Simulation summary

Ba2 Mn1 Pt3 Sn4 (#115) | DFT (r2SCAN) | DOS(EF) (with SOC): 0.48 per eV per atom
Bi1 Hf1 Sc1 (#139) | DFT (r2SCAN) | DOS(EF) (with SOC): 0.96 per eV per atom